Q: What does r2SCAN+rVV10 shifted to the HSE06 gap give for CdIn4I6 in P4/mnc, tetragonal?
A: The calculated excess of the optical onset over the energy gap is 0.26 eV, the photon energy hν at the 10 per micron onset of direct absorption is 2.79 eV, the coefficient of direct absorption for 589 nm light is 0.14 per μm and the ideal solar cell efficiency η (thickness L = 0.5 μm, direct absorption) is 16.2 %.

Q: What does r2SCAN+rVV10 shifted to the HSE06 gap give for K2PtTeS in Imm2?
A: The calculated excess of the optical onset over the energy gap is 0.71 eV, the photon energy hν at the 10 per micron onset of direct absorption is 2.79 eV, the coefficient of direct absorption for 589 nm light is 0.00 per μm and the ideal solar cell efficiency η (thickness L = 0.5 μm, direct absorption) is 6.8 %.

Q: What does r2SCAN shifted to the HSE06 gap give for LiAgPtCl6 in P-31c, trigonal?
A: The calculated excess of the optical onset over the energy gap is 0.14 eV, the photon energy hν at the 10 per micron onset of direct absorption is 2.73 eV, the coefficient of direct absorption for 589 nm light is 0.00 per μm and the ideal solar cell efficiency η (thickness L = 0.5 μm, direct absorption) is 9.5 %.

Task: estimate the r2SCAN shifted to the HSE06 gap result for Ca4GeP4 in P42/nmc, tetragonal.
Answer: calculated excess of the optical onset over the energy gap 0.83 eV, photon energy hν at the 10 per micron onset of direct absorption 2.31 eV, coefficient of direct absorption for 589 nm light 4.9 per μm and ideal solar cell efficiency η (thickness L = 0.5 μm, direct absorption) 15.0 %

Task: estimate the r2SCAN+rVV10 shifted to the HSE06 gap result for K2AgNbS4 in Fddd, orthorhombic.
Answer: calculated excess of the optical onset over the energy gap 0.18 eV, photon energy hν at the 10 per micron onset of direct absorption 3.27 eV, coefficient of direct absorption for 589 nm light 0.00 per μm and ideal solar cell efficiency η (thickness L = 0.5 μm, direct absorption) 8.2 %

Q: What does r2SCAN shifted to the HSE06 gap give for YAgSnS3 in Pnma, orthorhombic?
A: The calculated excess of the optical onset over the energy gap is 0.32 eV, the photon energy hν at the 10 per micron onset of direct absorption is 2.51 eV, the coefficient of direct absorption for 589 nm light is 0.62 per μm and the ideal solar cell efficiency η (thickness L = 0.5 μm, direct absorption) is 17.9 %.

Q: What does r2SCAN shifted to the HSE06 gap give for LiTaN2 in C2/c?
A: The calculated excess of the optical onset over the energy gap is 0.91 eV, the photon energy hν at the 10 per micron onset of direct absorption is 2.91 eV, the coefficient of direct absorption for 589 nm light is 0.11 per μm and the ideal solar cell efficiency η (thickness L = 0.5 μm, direct absorption) is 8.6 %.

Q: What does r2SCAN shifted to the HSE06 gap+SOC give for Ra3Te2Se in P-3m1, trigonal?
A: The calculated excess of the optical onset over the energy gap is 0.19 eV, the photon energy hν at the 10 per micron onset of direct absorption is 3.23 eV, the coefficient of direct absorption for 589 nm light is 0.00 per μm and the ideal solar cell efficiency η (thickness L = 0.5 μm, direct absorption) is 10.4 %.